We ran r2SCAN on In2Al3N4P (space group I-4m2) and found that its electronic DOS in a window of about ±0.2 eV centered on the Fermi energy is 0.048 states/eV per atom.

We ran optB88-vdW on Lu3C2 (space group P-3m1) (on the lattice of Sc3C2) and found that its electronic DOS in a window of about ±0.2 eV centered on the Fermi energy is 0.666 states/eV per atom.

We ran WC on vanadium carbide (VC) (space group Cmcm, #63) and found that its electronic DOS in a window of about ±0.2 eV centered on the Fermi energy is 0.518 states/eV per atom and its average Fermi velocity is 4.552 10⁵ m/s.

When C3Ge3Si4 (space group R3m, #160) (+4.5% uniaxial strain along [11-20], other dimensions held) is calculated with GFN1-xTB (tight binding), the electronic DOS in a window of about ±0.2 eV centered on the Fermi energy is 0.080 states/eV per atom.

When Sr2IrPt3In4 (space group P-4m2) (at 6 GPa) is calculated with r2SCAN+D3(BJ)+SOC (remark: doubtful), the electronic DOS in a window of about ±0.2 eV centered on the Fermi energy is 0.488 states/eV per atom.

When Si2WZn (space group I-4m2, #119) (on the lattice of WZnAl2) is calculated with PBEsol, the electronic DOS in a window of about ±0.2 eV centered on the Fermi energy is 0.626 states/eV per atom, the average Fermi velocity is 4.121 10⁵ m/s, the c13 is 81.08 GPa, the c33 is 205.0 GPa and the c44 is -10.54 GPa.

When HfTi5C4 (space group P3m1) (at 4 GPa) is calculated with r2SCAN+SOC, the electronic DOS in a window of about ±0.2 eV centered on the Fermi energy is 0.294 states/eV per atom.

When bcc Sn (space group Im-3m) is calculated with PBEsol, the electronic DOS in a window of about ±0.2 eV centered on the Fermi energy is 0.572 states/eV per atom and the average Fermi velocity is 14.98 10⁵ m/s.

When CdNi4Y (space group F-43m, #216) is calculated with LAK, the electronic DOS in a window of about ±0.2 eV centered on the Fermi energy is 0.624 states/eV per atom.

We ran r2SCAN on V2Cr3Ru (space group R-3m) (on the lattice of Ta2Cr3Ru) and found that its electronic DOS in a window of about ±0.2 eV centered on the Fermi energy is 1.229 states/eV per atom, its spin polarization P close to the Fermi level is 23.77 % and its highest spin magnetic moment among all atomic sites is 1.345 Bohr magnetons.

We ran AM05 on Bi2MgSn2 (space group R-3m, #166) and found that its electronic DOS in a window of about ±0.2 eV centered on the Fermi energy is 0.357 states/eV per atom, its Voigt–Reuss–Hill shear modulus is 18.59 GPa, its isotropic Young's modulus in the Voigt–Reuss–Hill (VRH) scheme is 48.76 GPa, its c11 is 72.95 GPa, its c12 is 31.23 GPa and its c13 is 33.64 GPa.

When ordered ZrS0.5Te1.5 (space group Pm, #6) is calculated with HSE06, the electronic DOS in a window of about ±0.2 eV centered on the Fermi energy is 0.057 states/eV per atom.

We ran PBEsol on PdY (space group Pnma, #62) and found that its electronic DOS in a window of about ±0.2 eV centered on the Fermi energy is 0.635 states/eV per atom, its Voigt–Reuss–Hill shear modulus is 30.09 GPa, its isotropic Young's modulus in the Voigt–Reuss–Hill (VRH) scheme is 81.47 GPa, its Poisson's ratio νH in the Hill approximation is 0.354, its longitudinal sound speed in the polycrystalline material is 4.199 km/s and its transverse elastic wave velocity in the polycrystal is 1.998 km/s.

When CdHgSn2Te4 (space group P2/m, #10) is calculated with BLYP, the electronic DOS in a window of about ±0.2 eV centered on the Fermi energy is 0.240 states/eV per atom.

When Al2Co7Ni (space group P3m1, #156) (at 20 GPa) is calculated with EV93, the electronic DOS in a window of about ±0.2 eV centered on the Fermi energy is 0.947 states/eV per atom, the spin polarization P close to the Fermi level is -44.52 % and the highest spin magnetic moment among all atomic sites is 1.648 Bohr magnetons.

When CuInMn2 (space group F-43m, #216) is calculated with r2SCAN, the electronic DOS in a window of about ±0.2 eV centered on the Fermi energy is 0.463 states/eV per atom, the average Fermi velocity is 4.753 10⁵ m/s, the spin polarization P close to the Fermi level is -6.60 % and the highest spin magnetic moment among all atomic sites is 3.842 Bohr magnetons.

We ran SCAN on Ni3Te4 (space group R-3m, #166) and found that its electronic DOS in a window of about ±0.2 eV centered on the Fermi energy is 0.698 states/eV per atom.

We ran HSE06 on MoCo5 (space group Cmmm) (remark: doubtful: it relaxed to a cell whose proportions differ from the given one's by over 8%) and found that its electronic DOS in a window of about ±0.2 eV centered on the Fermi energy is 0.455 states/eV per atom, its spin polarization P close to the Fermi level is -26.64 % and its highest spin magnetic moment among all atomic sites is 2.171 Bohr magnetons.

We ran LDA on Bi2CaSn2 (space group R-3m, #166) (-1% biaxial strain in the (10-10) plane) and found that its electronic DOS in a window of about ±0.2 eV centered on the Fermi energy is 0.089 states/eV per atom, its strain energy is 1.341 meV/atom and its ⟨σ∥⟩ (tension positive) is -0.730 GPa.

When Au3Ta (space group Fm-3m, #225) is calculated with r2SCAN, the electronic DOS in a window of about ±0.2 eV centered on the Fermi energy is 0.399 states/eV per atom and the average Fermi velocity is 6.193 10⁵ m/s.

When B2 CoGa (space group Pm-3m) (at 5 GPa) is calculated with PBEsol, the electronic DOS in a window of about ±0.2 eV centered on the Fermi energy is 0.679 states/eV per atom and the average Fermi velocity is 2.705 10⁵ m/s.

When MgSn (space group Pm-3m, #221) is calculated with WC, the electronic DOS in a window of about ±0.2 eV centered on the Fermi energy is 0.477 states/eV per atom.

When MnTa5 (space group Cmmm, #65) is calculated with SCAN+rVV10, the electronic DOS in a window of about ±0.2 eV centered on the Fermi energy is 0.972 states/eV per atom.

We ran r2SCAN on ZnO2 (space group I41/amd) (remark: doubtful) and found that its electronic DOS in a window of about ±0.2 eV centered on the Fermi energy is 0.805 states/eV per atom.

We ran PBEsol on Co3Ir (space group Imm2, #44) (-1.6% biaxial strain in the (001) plane) and found that its electronic DOS in a window of about ±0.2 eV centered on the Fermi energy is 1.165 states/eV per atom, its average Fermi velocity is 2.656 10⁵ m/s, its spin polarization P close to the Fermi level is -3.46 %, its highest spin magnetic moment among all atomic sites is 1.584 Bohr magnetons, its strain energy is 10.25 meV/atom and its ⟨σ∥⟩ (tension positive) is -8.763 GPa.

When Fe3Co3Cu4 (space group P3m1) (on the lattice of Fe3Co3Pd4) is calculated with HSE06, the electronic DOS in a window of about ±0.2 eV centered on the Fermi energy is 0.324 states/eV per atom, the spin polarization P close to the Fermi level is -29.26 % and the highest spin magnetic moment among all atomic sites is 3.337 Bohr magnetons.

We ran r2SCAN on BaIn4As2 (space group C2/m) and found that its electronic DOS in a window of about ±0.2 eV centered on the Fermi energy is 0.380 states/eV per atom.

We ran PBEsol on iron(II) sulfide (FeS) (space group P63/mmc, #194) and found that its electronic DOS in a window of about ±0.2 eV centered on the Fermi energy is 1.065 states/eV per atom and its average Fermi velocity is 2.510 10⁵ m/s.

We ran PBEsol on Fe3Mn3Ni2Pt2 (space group Pm, #6) and found that its electronic DOS in a window of about ±0.2 eV centered on the Fermi energy is 1.206 states/eV per atom, its spin polarization P close to the Fermi level is 9.11 % and its highest spin magnetic moment among all atomic sites is 2.608 Bohr magnetons.

We ran HSE06 on Sc4SnSbTe2 (space group P2/m) and found that its electronic DOS in a window of about ±0.2 eV centered on the Fermi energy is 0.276 states/eV per atom.

When WMo2Pt (space group Amm2) is calculated with BEEF-vdW, the electronic DOS in a window of about ±0.2 eV centered on the Fermi energy is 0.862 states/eV per atom.

We ran r2SCAN-L on Ba2CuPt3Sn4 (space group P-4m2, #115) (+4.5% uniaxial strain along [001]) and found that its electronic DOS in a window of about ±0.2 eV centered on the Fermi energy is 0.532 states/eV per atom.